Calculated properties

| formula | symmetry | method | calculated E_g [eV] |
|---|---|---|---|
| Ge3 In2 S3 Te3 | R3m | HSE12s | 0.0 |